First-principles data

Si(111), with one F on each top Si atom, etch step (*Si)3Si• + NF3(g) → (*Si)3SiF + NF2(g) (the dangling bond taking F from NF3), 1.15 nm² cell; r²SCAN+rVV10; zero-point correction to the activation barrier (from the adsorbed state): -0.04 eV; zero-point correction to the transition-state energy (relative to the separated reactants): -0.02 eV; zero-point correction to the adsorption energy before reaction: 0.02 eV; zero-point correction to the reaction energy (from the separated reactants to the separated products): -0.03 eV
α-cristobalite SiO2(101) at a single-silanol coverage of 4.9 groups/nm², etch step (*O)GeF3 + H2O(g) → *OH + GeF3(OH)(g) (H2O breaking the last Ge-O back bond; once the site has reacted with 2 HF; Ge in place of the reacting Si atom; the site also has a dative bond to *OH), lateral cell size: 1.63 nm²; r²SCAN+rVV10; zero-point correction to the activation barrier (from the adsorbed state): -0.11 eV; zero-point correction to the transition-state energy (relative to the separated reactants): 0.01 eV; zero-point correction to the adsorption energy before reaction: 0.12 eV; zero-point correction to the reaction energy (from the separated reactants to the separated products): 0.01 eV
silicon (001)-2x1 passivated with chlorine except at the sites involved, reaction Br* + H* → HBr(g) (recombinative desorption) at the two atoms of one dimer (Ge-Br and Ge-H), computational cell spanning 2.36 nm^2; r²SCAN+rVV10; zero-point correction to the activation barrier: -0.05 eV; zero-point correction to the reaction energy (to the separated products): -0.07 eV